With r²SCAN with HSE06 band edges, we obtain for F substituting for Se (FSe) in cubic Zn<sub>8</sub>TeSe<sub>7</sub> in No. 216 (Wyckoff position 24g (0.5, 0.25, 0.25)) an E(+/−) - E<sub>VBM</sub> of 1.67 eV and an E<sub>CBM</sub> - E(+/−) of 0.45 eV.
With HSE, we obtain for S substituting for P (SP) in triclinic BaP<sub>8</sub> in No. 2 (crystallographic site 2i, (x, y, z) = (0.1, 0.38, 0.67)) (remark: further charges may be stable) an E(+/−) - E<sub>VBM</sub> of 0.90 eV and an E<sub>CBM</sub> - E(+/−) of 0.54 eV.
With HSE, we obtain for N on O's site in BaHfSi3O9 in P-6c2 (site 6k at 0.42 0.28 0.25) (remark: further charges may be stable) an E(0/−) - E<sub>VBM</sub> of 2.53 eV and an E<sub>CBM</sub> - E(0/−) of 3.95 eV.
With r²SCAN with HSE06 band edges, we obtain for Sb substituting for Te (SbTe) in orthorhombic tellurium dioxide in No. 43 an E(0/−) - E<sub>VBM</sub> of 1.46 eV and an E<sub>CBM</sub> - E(0/−) of 2.95 eV.